Simulation summary

According to HSE06-D3//r²SCAN+rVV10, EtCpH adsorbed on α-cristobalite SiO2(101) with 4.9 single silanols per nm² (coverage 0.61 × 10¹⁴ cm⁻², molecular state) (remark: the same calculation in r2SCAN+rVV10 missed its lab check) has an adsorption energy (negative if bound) of -0.77 eV.
According to HSE06-D3//r²SCAN+rVV10, SiH4/fluorinated α-Al2O3(0001) (15.3 bridging F nm⁻²) (coverage 0.73 × 10¹⁴ cm⁻², molecular state) (remark: not checked against measurements) has an adsorption energy (negative if bound) of -0.23 eV.
According to r²SCAN+rVV10, CF2 adsorbed on Si(100)-(2×1) with one NH2 and one H per dimer, all NH2 on the same side of the row (coverage 0.85 × 10¹⁴ cm⁻², molecular state) (remark: not checked against measurements; at best metastable, as a reacted form is lower in r2SCAN+rVV10) has an adsorption energy (negative if bound) of -0.78 eV.
At the ωB97M-V//r²SCAN+rVV10 level, EtSH adsorbed on amorphous HfO2 with 6.7 OH per nm² (coverage 0.84 per nm², intact) (remark: not checked against measurements; one small patch, and a learned potential made the glass) shows an adsorption energy (negative if bound) of -1.01 eV.